Calculated properties

a 5-atom Sb cluster on bare Si(100), with buckled dimers (p(2×2)), lowest form found, unreacted with the surface / DFT-PBEsol (remark: the same calculation in r2SCAN+rVV10 missed its lab check) / binding energy per atom against free atoms (positive if bound): 3.56 eV / energy to split into adsorbed clusters of 3 and 2 atoms: -0.61 eV
a 3-atom Nb cluster on Pt(111), lowest form found, unreacted with the surface / DFT-PBEsol (remark: the same calculation in r2SCAN+rVV10 missed its lab check; the program warned about an electronic state) / binding energy per atom against free atoms (positive if bound): 7.28 eV
a 5-atom Pt cluster on Rh(111), lowest form found, unreacted with the surface / DFT-PBEsol (remark: the same calculation in r2SCAN+rVV10 missed its lab check; a larger cell may hold a lower, longer shape; the program warned about an electronic state) / binding energy per atom against free atoms (positive if bound): 5.84 eV
a 5-atom Mn cluster on a free monolayer of MoS2, with one top S in 16 missing, lowest form found, unreacted with the surface / r2SCAN+rVV10 (remark: this method missed its lab check; rests on an intact structure that is metastable against reacting with the surface; the flat form isn't level) / binding energy per atom against free atoms (positive if bound): 2.34 eV
Nb_2 on clean GaAs(110), lowest-energy geometry found, no chemical reaction with the support / DFT-PBEsol (remark: the same calculation in r2SCAN+rVV10 missed its lab check; rests on an intact structure that is metastable against reacting with the surface; the program warned about an electronic state) / binding energy per atom against free atoms (positive if bound): 5.82 eV
a 5-atom Sn cluster on α-cristobalite SiO2(101) with 2.4 OSiMe3 and 2.4 OH per nm², lowest form found, unreacted with the surface / rev-vdW-DF2 (remark: the same calculation in r2SCAN+rVV10 missed its lab check; may include a change of the surface itself; the program warned about an electronic state) / binding energy per atom against free atoms (positive if bound): 2.57 eV
a 2-atom Ni cluster on β-Si3N4(10-10) with 4.5 NH2 and 4.5 NH per nm², lowest form found, unreacted with the surface / HSE06+D3(BJ)//r2SCAN+rVV10 (remark: the same calculation in r2SCAN+rVV10 missed its lab check; a lower flat form between the capping groups may have been missed; rests on an intact structure that is metastable against reacting with the surface) / binding energy per atom against free atoms (positive if bound): 2.06 eV
Pt_3 on clean RuAl(110), lowest-energy geometry found, no chemical reaction with the support / DFT-PBEsol (remark: the same calculation in r2SCAN+rVV10 missed its lab check; the program warned about an electronic state) / binding energy per atom against free atoms (positive if bound): 6.32 eV
Sb_n cluster (n = 4) adsorbed on a 1T-phase PtSe2 monolayer, lowest-energy geometry found, no chemical reaction with the support / HSE06+D3(BJ)//r2SCAN+rVV10 (remark: the same calculation in r2SCAN+rVV10 missed its lab check) / binding energy per atom against free atoms (positive if bound): 2.57 eV / energy to split into adsorbed clusters of 2 and 2 atoms: 2.81 eV
a 3-atom Pt cluster on W(110), with half a layer of O in threefold hollows (2×1), lowest form found, unreacted with the surface / DFT-PBEsol (remark: the same calculation in r2SCAN+rVV10 missed its lab check; rests on an intact structure that is metastable against reacting with the surface; the program warned about an electronic state) / binding energy per atom against free atoms (positive if bound): 6.22 eV